Calculated properties

## orthorhombic CoPt3 (space group Cmmm)
DFT (r2SCAN) results
permittivity at 633 nm (ε1): -16
permittivity at 633 nm (ε2): 25

## rhombohedral C2HfNb (space group R-3m)
DFT (r2SCAN) results
permittivity at 633 nm (ε1): 2.9
permittivity at 633 nm (ε2): 6.3